Calculated properties

At the DD-r2SCAN level, C substituting for O in A-La2O3 (overall spin moment 0 μB when the defect charge is +6, 1 μB when it is +5, metastable arrangement when it is +6) (remark: one charge is never the lowest (negative U); an unsure charge correction) shows a charge-state transition level (+6/+5) referenced to the VBM of 3.21 eV and a charge-state transition level (+6/+5) under the CBM of 2.82 eV.

According to r²SCAN, substitutional Pt paired with an O interstitial defect in Si-I (total magnetic moment 1 μB for q = +1 and 0 μB for q = 0) (remark: one charge would lose its carrier to a band; this method missed its lab check) has a charge-state transition level (+1/0) referenced to the VBM of -0.01 eV and a charge-state transition level (+1/0) under the CBM of 0.79 eV.

At the HISS level, Tc substituting for Ti in rutile TiO2 (P42/mnm) (total magnetic moment 0 μB for q = +3 and 1 μB for q = +2) (remark: depends on the cell's size; this method missed its lab check) shows a charge-state transition level (+3/+2) referenced to the VBM of 1.11 eV and a charge-state transition level (+3/+2) under the CBM of 3.05 eV.

At the r²SCAN level, a vacancy of Al next to interstitial H in zinc-blende AlAs (F-43m) (in its lowest form at each charge) (remark: not checked against measurements) shows a charge-state transition level (−1/−2) referenced to the VBM of 0.86 eV, a pressure coefficient of ε(-1/-2) − E_V of -7 meV/GPa and a d[E_C − ε(-1/-2)]/dP of -13 meV/GPa.

According to dielectric-dependent range-separated hybrid r2SCAN, substitutional defect Mn_Pt in an unsupported 1T-PtSe2 sheet one monolayer thick (remark: depends on the cell's size; a charge is only barely stable; such values missed their lab check) has a charge-state transition level (+1/0) referenced to the VBM of 0.12 eV, a charge-state transition level (+1/0) under the CBM of 2.35 eV and a (+1/0) charge transition level relative to the vacuum level of -6.32 eV.

At the r2SCAN+rVV10 level, S vacancy filled by CF in a freestanding 2H-WS2 monolayer (remark: depends on the cell's size; such values missed their lab check) shows a charge-state transition level (+1/0) referenced to the VBM of -0.26 eV, a charge-state transition level (+1/0) under the CBM of 2.24 eV and a (+1/0) charge transition level relative to the vacuum level of -6.22 eV.

According to HSE06, Br substituting for S in 3R-MoS2 (site 3a, first coordination shell 3 × Mo, average site–Mo distance 2.40 Å) (remark: a charge may not be stable; this method missed its lab check) has a charge-state transition level (0/−1) referenced to the VBM of 1.26 eV and a charge-state transition level (0/−1) under the CBM of 0.04 eV.

According to r²SCAN, vanadium (V, which isn't a vacancy) on Si's site next to interstitial H in 4H-SiC (P63mc) (on the quasi-cubic site of Si, net spin 0 μB at charge +2 and 1 μB at charge +1) (remark: this method missed its lab check) has a charge-state transition level (+2/+1) referenced to the VBM of 0.55 eV and a charge-state transition level (+2/+1) under the CBM of 2.06 eV.

At the r2SCAN with HSE06 band edges level, vanadium substituting for Al in rhombohedral AlF3 (remark: less sure for a partly filled d or f shell; the host's gap may be too narrow; this method missed its lab check) shows a charge-state transition level (+1/0) referenced to the VBM of 3.82 eV, a charge-state transition level (+1/0) under the CBM of 6.70 eV, a charge-state transition level (0/−1) referenced to the VBM of 7.39 eV and a charge-state transition level (0/−1) under the CBM of 3.13 eV.

At the r2SCAN+rVV10 with HSE06 band edges level, Ti substituting for Al in ordered AlSb0.5As0.5 (P-4m2) (alloy with an ordered atomic arrangement) (remark: spin-orbit coupling matters here, and is left out; less sure for a partly filled d or f shell; this method missed its lab check) shows a charge-state transition level (+1/0) referenced to the VBM of 0.61 eV and a charge-state transition level (+1/0) under the CBM of 0.73 eV.

At the r²SCAN level, substitutional B paired with substitutional S in C (Fd-3m) (most stable geometry for each charge state) shows a charge-state transition level (+1/0) referenced to the VBM of 3.16 eV, a pressure coefficient of ε(+1/0) − E_V of 4 meV/GPa and a d[E_C − ε(+1/0)]/dP of 1 meV/GPa.

According to DD-r2SCAN, Sn substituting for P in zinc-blende GaP (total magnetic moment 1 μB for q = 0 and 0 μB for q = -1) has a charge-state transition level (0/−1) referenced to the VBM of 0.59 eV and a charge-state transition level (0/−1) under the CBM of 1.76 eV.